When Ca2MgSb2 [Cmc21] is calculated with r2SCAN+rVV10, the formation enthalpy is -1.06 eV atom⁻¹.
When Cs2Sr2BiAs [P4mm] is calculated with r2SCAN+rVV10, the formation enthalpy is -0.95 eV atom⁻¹.
We ran r2SCAN+rVV10 on orthorhombic C3H7NO7Zn [#19] and found that its formation enthalpy is -0.88 eV atom⁻¹.
We ran r2SCAN meta-GGA on monoclinic Co3PdSb8 [#10] and found that its formation enthalpy is -0.15 eV atom⁻¹.
When orthorhombic LaSc2Ga4 [#71] is calculated with r2SCAN meta-GGA, the formation enthalpy is -0.70 eV atom⁻¹.
We ran r2SCAN meta-GGA on tetragonal NiAu2Zn4 [#139] and found that its formation enthalpy is -0.17 eV atom⁻¹.
We ran r2SCAN meta-GGA on cubic HoTl3 [#221] and found that its formation enthalpy is -0.28 eV atom⁻¹.
When orthorhombic Ba2GaGe3 [#69] is calculated with r2SCAN meta-GGA, the formation enthalpy is -0.58 eV atom⁻¹.